Calculated properties

| compound | space group | case | measured | theory | remark | result |
|---|---|---|---|---|---|---|
| LaYBiTe | R3m | P substituting for Te, 1 in 7 | - | rMS-RPBEl | doubtful: it includes the strain energy of another functional's geometry | substitution energy -0.26 eV |
| α-Sn | Fd-3m | Te substituting for Sn, 1 in 32 | - | r2SCAN | - | substitution energy 1.03 eV |
| La6P5S | C2/m | neutral La vacancy (site 2 of 2), 36-atom cell | - | HSE06 | - | electronic DOS in a window of about ±0.4 eV centered on the Fermi energy 0.080 states/eV per atom |
| trigonal Bi2BaO6 | No. 162 | - | - | r2SCAN | - | mean atomic volume 17.5 A^3/atom |
| orthorhombic Rb3CsGe2Cl6Br2 | No. 38 | - | - | GAM | - | E_mix (ref. Cs2GeCl3Br and Rb2GeCl3Br, both I4mm) -0.966 meV per atom |
| ZrTaC2 | P4/nmm | (001) surface, 9.1 Å film | - | r2SCAN+SOC | - | E_vac − E_F 3.16 eV |
| rhombohedral Ni9W4 (10-11) surface | No. 166 | 11.8-Å-thick slab | - | GAM | - | E_vac − E_F 4.50 eV |
| BiTeS | C2/m | - | - | PBEsol | doubtful: the k-mesh, or the interpolation on it, may be too coarse | modulus of rigidity (Hill average) 11.99 GPa; Young's modulus E in the Hill approximation 32.21 GPa |
| rhombohedral CoIr2Ti4 | No. 166 | - | - | r2SCAN | - | net magnetic moment μ 0.15 μB/atom |
| tetragonal platinum (110) surface | No. 139 | 16.6-Å-thick slab | Pt (Fm-3m): mean surface energy = 2.28 J/m² (solid at melting point) | LDA | doubtful: it includes the strain energy of another functional's geometry | E_surf 1.92 J/m^2 |
| orthorhombic ZnHf3P | No. 63 | - | - | PET-OMAD-S (machine-learned potential) | - | modulus of rigidity (Hill average) 52.67 GPa; Young's modulus E in the Hill approximation 137.9 GPa; highest Gamma-point phonon wavenumber of the calculated cell 443.4 cm-1; Poisson's ratio (Voigt–Reuss–Hill average) 0.310; longitudinal wave speed c_L in a polycrystal 4.123 km s⁻¹; aggregate shear-wave velocity V_S 2.165 km s⁻¹ |
| Ga6S6TeSe2 | C2/m | - | - | rMS-RPBEl | doubtful: it includes the strain energy of another functional's geometry | E_mix (ref. Ga2S2Te and Ga2S2Se, both R-3m) 13.46 meV per atom |